With DFT (r2SCAN), we obtain for ZnInAlO4 (Cmcm, no. 63) a root-mean-square displacement of aluminum atoms along a at 298 K of 0.067 Å, an rms vibrational amplitude of Al in the b direction at 298 K of 0.061 Å, an Al c-axis RMS displacement at 298 K of 0.066 Å, a root-mean-square displacement of oxygen atoms along a at 298 K of 0.085 Å, an rms vibrational amplitude of O in the b direction at 298 K of 0.071 Å and an O c-axis RMS displacement at 298 K of 0.073 Å. Calculations on KY2CuS4 (Cmcm, no. 63) with DFT (r2SCAN) yield a mean on-site force constant Φ_ii of K of 37 N/m, a mean on-site force constant Φ_ii of Y of 132 N/m, a mean on-site force constant Φ_ii of Cu of 64 N/m and a mean on-site force constant Φ_ii of S of 112 N/m.